formula  case  theory  remark  result
amorphous indium gallium zinc oxide with an atomic ratio of In:Ga:Zn = 2:1:1  O atom (bonded to 2 In, 1 Ga and 1 Zn; 2.91 Å from the defect) at an O vacancy with one H 2.2 Å away (charge -1; as H on metal; the missing O was bonded to 1 In and 2 Ga; the metals nearest to the vacant site are Ga at 1.0 Å, Ga at 1.8 Å, In at 2.7 Å, In at 3.0 Å and Zn at 3.4 Å)  HSE06 on r2SCAN geometries  such values missed their lab check; a learned potential made the glass; metals trap two of the electrons, and in HSE06 such forms are almost never as stable as charge +1; the sign means little, as η is near 1  quadrupole coupling C_Q of ¹⁷O -1.80 MHz
Co/InP(110) (single adatom, bare surface)  -  r2SCAN+rVV10  this method missed its lab check on metal adatoms; the adatom is only metastable, as it can enter the surface; the adatom is metastable, as it's lower once it enters or rearranges the surface; it lies within the top layers, so is no ordinary adatom  adsorption energy from the free atom (negative if bound) -2.920 eV
amorphous SrTiO3  reaction Sr-O + NH3 → Sr-NH2 + H-O of one molecule with one Sr-O bond, at one 2.54 Å bond picked for a low transition state, with the attacked Sr bonded to 6 O, and the leaving O to 1 Ti and 3 Sr at angles of 98°, 109° and 133° to the bond  r2SCAN+rVV10  barely checked against measurements; a learned potential made the glass; other bonds change too; probably about 0.2 eV too low, to judge by coupled cluster on molecules; the search is unsure in glasses with a metal; the attacked bond doesn't fully break  transition-state energy (relative to the free gas and the empty glass) 0.17 eV; activation barrier (from the molecule's lowest state beside the bond) 0.54 eV
amorphous In-Zn mixed oxide with a molar In-to-Zn ratio of 1:5  O atom (bonded to 4 Zn; 3.62 Å from the defect) at interstitial H (charge -1; as a hydroxyl; nearest metals Zn at 2.4 Å, Zn at 2.4 Å, Zn at 2.6 Å, Zn at 2.8 Å and In at 2.9 Å)  r2SCAN  not checked against measurements; a learned potential made the glass; it may ionize in a larger cell; metals trap two of the electrons, and in HSE06 such forms are almost never as stable as charge +1; without the cell's charged background, about 0.2 eV higher per unit of positive charge; with the core hole its sign may differ  initial-state O 1s binding-energy shift (relative to its element's mean in the defect-free film) -0.04 eV; initial-state O 1s binding-energy shift (relative to the same atom without the defect) -0.03 eV
monoclinic HfO2  Sn_Hf-Cu_i, charge +2, spin 1/2, about C1 symmetry, nucleus: Cu with 4 O at 1.90 to 1.93 Å, 1 Sn at 2.53 Å and 1 Hf at 2.56 Å, part of the defect and with the most spin  PBEsol on HSE06 geometries  -  net spin on the atom (in its Voronoi cell) 0.517 electrons
polar orthorhombic (Pca21) ZrO2 with Se on 6.25% of the anion sites  stress-free, Zr32O60Se4 cell, uniform polarization reversal with oxygen crossing the cation planes, through Pbcm  HSE06 on r2SCAN+rVV10 geometries  not checked against measurements  switching barrier 82.3 meV per formula unit
amorphous In-Zn oxide (In:Zn = 1:1)  Zn atom (bonded to 4 O; 3.05 Å from the defect) at an O vacancy (charge +2; the missing O was bonded to 1 In and 3 Zn; nearest metals In at 1.9 Å, Zn at 2.2 Å, Zn at 2.6 Å, Zn at 3.0 Å and Zn at 3.3 Å)  HSE06 on r2SCAN geometries  such values missed their lab check; a learned potential made the glass; includes a lasting rearrangement of the glass  quadrupole coupling C_Q of ⁶⁷Zn 50.5 MHz
GaN(10-10), otherwise clean, with a single Si in the closest top site of the same kind not bonded to the site  reaction CH3* + H* → CH4(g) (recombinative desorption) at two bonded surface atoms (Ga-CH3 and N-H), 1.32 nm² surface cell  rev-vdW-DF2//r2SCAN+rVV10  not checked against measurements  reaction energy (to the separated products) 1.51 eV; reaction energy (to the adsorbed products, before desorption) 1.31 eV; desorption energy of the gaseous product 0.20 eV